First-principles data

PbZn6Te7 (space group R3m, No. 160)
functional: N12-SX
calculated band gap: 1.2 eV

ZnMoF6 (space group R-3, No. 148)
functional: AK13
calculated band gap: 0.7 eV